{"compound": "adsorbate-free α-MoO3(010)", "system": "ligand transfer O* + COF2 → O-COF* + F*, which hands F to a top Mo atom (originally bonded to 6 O), A = 1.29 nm² per surface cell", "method": "r2SCAN+rVV10", "remark": "the slab may be too thin", "F-Mo distance at the transition state (a bond that the reaction forms) [Å]": 2.28, "C-O distance at the transition state (a bond that the reaction forms) [Å]": 1.68, "C-F distance at the transition state (a bond that the reaction breaks) [Å]": 1.61, "lower bound on the transition state's imaginary frequency [cm-1]": 409}